{"formula": "ordered Cs0.5K1.5AgAs", "sg": "Pm, No. 6", "xc": "DFT-PBEsol", "remark": "doubtful", "hole mass (harmonic mean over directions) [m_e]": 3.141}
{"formula": "YAlCl6", "sg": "C2, No. 5", "xc": "r²SCAN+D3(BJ)-ATM+SOC", "remark": "doubtful", "hole mass (harmonic mean over directions) [m_e]": 1.976}
{"formula": "YAsO2F2", "sg": "P-4m2, No. 115", "xc": "DFT (LDA)", "hole mass (harmonic mean over directions) [m_e]": 1.138}
{"formula": "InSbS3", "sg": "C2/m, No. 12", "xc": "v2-sregTM", "hole mass (harmonic mean over directions) [m_e]": 0.806}
{"formula": "ordered FrK3Te1.5Se0.5", "sg": "Fmm2, No. 42", "xc": "DFT-PBEsol", "hole mass (harmonic mean over directions) [m_e]": 1.594, "shear modulus (Hill average) [GPa]": 3.63, "Young's modulus (Hill average) [GPa]": 10.00, "Poisson's ratio (Hill average)": 0.377, "longitudinal speed of sound in a polycrystal [km/s]": 2.321}
{"formula": "potassium tetrathiophosphate (K3PS4)", "sg": "I-43m, No. 217", "xc": "TASK", "hole mass (harmonic mean over directions) [m_e]": 1.620}
{"formula": "Na2CaPbCl6", "sg": "R3, No. 146", "xc": "DFT-PBEsol", "remark": "doubtful", "hole mass (harmonic mean over directions) [m_e]": 6.269}
{"formula": "As2S2Se", "sg": "R-3m, No. 166", "xc": "DFT (LDA)", "remark": "doubtful", "hole mass (harmonic mean over directions) [m_e]": 0.324}
{"formula": "BaInAs", "sg": "P3m1, No. 156", "xc": "DFT-r2SCAN", "hole mass (harmonic mean over directions) [m_e]": 0.330}
{"formula": "In4Bi3SbS12", "sg": "Pm, No. 6", "xc": "r²SCAN+D3(BJ)-ATM", "remark": "doubtful", "hole mass (harmonic mean over directions) [m_e]": 1.260}
{"formula": "K2LaBiTe4", "sg": "P2/m, No. 10", "xc": "DFT-PBEsol", "hole mass (harmonic mean over directions) [m_e]": 0.558, "shear modulus (Hill average) [GPa]": 14.89, "Young's modulus (Hill average) [GPa]": 37.73, "Poisson's ratio (Hill average)": 0.267, "longitudinal speed of sound in a polycrystal [km/s]": 2.982}
{"formula": "HfPtSi", "sg": "F-43m, No. 216", "xc": "DFT (LDA)", "hole mass (harmonic mean over directions) [m_e]": 0.451, "energy relative to the Pnma structure [meV/atom]": 120.4}